HISS run on Co2Pt, (001) film, about 11 Å thick, with Rh for the outermost Co (remark: doubtful: the cells may be in different spin or electronic states, so their differences needn't come from the stated change) finished: density of electronic states g(E) within roughly 0.2 eV on either side of the Fermi level = 0.274 states/eV per atom, spin polarization near the Fermi level = -31.02 %, largest single-site spin moment (m_max) = 2.315 Bohr magnetons
r2SCAN+rVV10 run on trigonal TaW3Se5Te3 [P3m1], As_Se (site 1 of 5), 1 out of 15 finished: density of electronic states g(E) within roughly 0.4 eV on either side of the Fermi level = 0.335 states/eV per atom
r2SCAN+rVV10 run on monoclinic Pt3TeS5 [Cm], two-dimensional crystal, 2L finished: computed lowest direct bandgap = 0.877 eV
PBEsol run on hexagonal PuCoAl [P-62m] (remark: doubtful) finished: density of electronic states g(E) within roughly 0.4 eV on either side of the Fermi level = 2.125 states/eV per atom, spin polarization near the Fermi level = 66.30 %, largest single-site spin moment (m_max) = 4.462 Bohr magnetons
r2SCAN+rVV10 run on (10-10) trigonal LaScNi2Ga2 surface [P-3m1], d_slab = 14.7 Å (remark: doubtful: the cells may differ in a second way, such as a distortion that only some of them made, so their differences needn't come from the stated change) finished: E_surf = 1.77 J m⁻²
HSE06 run on orthorhombic Co3NiSi2 [Pmn21], Ni_Si^0 (next to 8 Co and 2 Ni), 24 atoms per supercell finished: density of electronic states g(E) within roughly 0.4 eV on either side of the Fermi level = 0.215 states/eV per atom, spin polarization near the Fermi level = 6.76 %, total spin magnetic moment of the cell = 17.82 Bohr magnetons, largest single-site spin moment (m_max) = 1.784 Bohr magnetons
LDA run on (010) monoclinic WSb2S surface [C2/m], d_slab = 4.8 Å finished: VBM depth below vacuum = 4.34 eV
PBEsol run on (100) monoclinic V3PtN surface [C2/m], d_slab = 13.2 Å finished: E_surf = 2.75 J m⁻²
LDA run on Y6Al2N [Fm-3m] finished: computed band gap = 0.00 eV
PBEsol run on monoclinic ZnCd3Hg6S4Te6 [Pm] finished: volume per atom = 29.9 A^3/atom
PBEsol run on monoclinic Cu2SiS3, substitutional vanadium on the silicon site, 1 out of 6 finished: total spin magnetic moment of the cell = 1 Bohr magnetons, largest single-site spin moment (m_max) = 0.964 Bohr magnetons
r2SCAN+SOC run on Sr2PdNiAs4 [Pm] finished: density of electronic states g(E) within roughly 0.4 eV on either side of the Fermi level = 0.383 states/eV per atom
vdW-DF3-opt1 run on (100) triclinic Ni8SnAs2 surface [P-1], d_slab = 8.2 Å finished: density of electronic states g(E) within roughly 0.2 eV on either side of the Fermi level = 0.801 states/eV per atom
LDA run on (11-20) trigonal Cd2ZnS2Te surface [P3m1], d_slab = 8.3 Å (remark: doubtful: it includes the strain energy of another functional's geometry) finished: E_surf = 0.37 J m⁻²
r2SCAN+D3(BJ) run on monoclinic TaMoReS6 [Cm] finished: computed band gap = 0.56 eV
optB86b-vdW run on (001) tetragonal SnS surface [P4/nmm], d_slab = 11.5 Å finished: electron affinity = 3.59 eV [expt.: SnS (Pnma): electron affinity = 3.65 eV (single crystal, 300 K, XPS and IPES)]